We ran r²SCAN on BaNi5 (space group P6/mmm) and found that its volume is 14.9 Å³ per atom.
When CaRuPtGe2 (space group I-4m2) is calculated with r²SCAN, the plasma frequency is 4.12 eV, the rms Fermi velocity is 6.46 ×10⁵ m/s, the resistivity times mean free path is 18.9 ×10⁻¹⁶ Ω m², the lowest plasma frequency is 3.76 eV, the highest plasma frequency is 4.76 eV and the resistivity times mean free path along best axis is 15.1 ×10⁻¹⁶ Ω m².
We ran r²SCAN+U+rVV10 shifted to the HSE06 gap on MnGe2Cl6 (space group C2/m) and found that its refractive index at long wavelengths is 2.10, its electronic permittivity is 4.42, its refractive index at 589 nm is 2.18, its birefringence at long wavelengths is 0.119, its birefringence at 589 nm is 0.134 and its Abbe number is 21.
We ran r²SCAN on La2PdPt6B (space group R-3m) and found that its states at Fermi level with spin-orbit coupling is 0.67 per eV per atom.
When Ba2CaAu2 (space group P4/mbm) is calculated with r²SCAN, the volume is 34.4 Å³ per atom.
When RbNa2AcBr6 (space group R3) is calculated with r²SCAN+rVV10, the electron density of states mass is 0.37 m_e, the effective density of conduction states at 300 K is 5.7e+18 per cm³, the distance to the next conduction band is 0.53 eV, the hole mass is 8.6 m_e, the hole density of states mass is 15 m_e and the effective density of valence states at 300 K is 1.5e+21 per cm³.
When Y3Cu3Al (space group C2/m) is calculated with r²SCAN, the mean Bader charge (Y) is 1.49 e, the mean Bader charge (Cu) is -1.67 e and the mean Bader charge (Al) is 0.54 e.
When CuAuO2 (space group R-3m) is calculated with r²SCAN, the sizes of spin moments (with spin-orbit coupling, Cu) is 0.88 μB.
We ran r²SCAN on Nb2Mn3Ir (space group C2/m) and found that its resistivity times mean free path along worst axis is 23.9 ×10⁻¹⁶ Ω m².
When Na2ZnHf2Se6 (space group C2/m) is calculated with r²SCAN+rVV10, the energy above hull is 64 meV/atom, the cohesive energy is 4.39 eV/atom, the density is 5.93 g/cm³ and the formation energy with spin-orbit coupling is -1.341 eV/atom.
We ran r²SCAN+U on Mg3Ni3PtO8 (space group R-3m) and found that its volume is 10.0 Å³ per atom.
We ran r²SCAN on SrCaGaSi (space group Amm2) and found that its quadrupole coupling size (Ca) is 1.20 MHz, its highest NQR line (Ca) is 0.258 MHz, its field gradient Vzz (Ga) is -3.32 ×10²¹ V/m², its field gradient's asymmetry (Ga) is 0.78, its quadrupole coupling size (Ga) is 13.7 MHz and its highest NQR line (Ga) is 7.52 MHz.
We ran r²SCAN on CoPd2Al8 (space group C2/m) and found that its resistivity times mean free path along worst axis is 21.9 ×10⁻¹⁶ Ω m².
We ran r²SCAN on Pd8Ga2Sb (space group C2/m) and found that its quadrupole coupling size (Sb) is 134 MHz and its highest NQR line (Sb) is 39.4 MHz.
When Ca4SeS3 (space group P4/mmm) is calculated with r²SCAN, the hole mass (in the ab plane) is 0.67 m_e and the hole mass (along c) is 1.4 m_e.
We ran r²SCAN on La5Ir2In2 (space group Cmce) and found that its mean Bader charge (La) is 1.23 e, its mean Bader charge (Ir) is -1.84 e and its mean Bader charge (In) is -1.22 e.
When Sc3Al (space group Pm-3m) is calculated with r²SCAN, the interband ε2 (3 eV) is 8.3 and the interband ε2 (5 eV) is 5.8.
We ran r²SCAN+rVV10 on ordered SnSe1.5S0.5 (space group Pm) and found that its shear modulus is 20.3 GPa, its Young's modulus is 50.6 GPa, its Poisson ratio is 0.24, its density is 5.49 g/cm³, its hydrostatic bulk modulus is 24.5 GPa and its universal anisotropy index is 4.3.
We ran r²SCAN on La2Au2Sn (space group Immm) and found that its permittivity at 633 nm (ε1) is -4.8 and its permittivity at 633 nm (ε2) is 14.
We ran HSE06 on HgSnSe (space group R3m) and found that its calculated band gap is 1.58 eV.
We ran r²SCAN on MgPt7As2 (space group I4/mmm) and found that its formation energy is -0.41 eV per atom.
We ran r²SCAN on TaNi2Zn (space group P4/mmm) and found that its interband ε2 (3 eV) is 11 and its interband ε2 (5 eV) is 9.8.
We ran r²SCAN+rVV10 on Ba3AlSb3 (space group Cmce) and found that its elastic constant (C11) is 67.2 GPa, its elastic constant (C12) is 18.9 GPa, its elastic constant (C13) is 14.1 GPa, its elastic constant (C22) is 65.6 GPa, its elastic constant (C23) is 19.2 GPa and its elastic constant (C33) is 73.5 GPa.
We ran r²SCAN on Ca2Ti2O5Se2 (space group C2/m) and found that its electron mass (at 5° from c) is 0.24 m_e, its electron mass (along b) is 0.91 m_e and its electron mass (at 5° from the normal to the bc plane) is 0.95 m_e.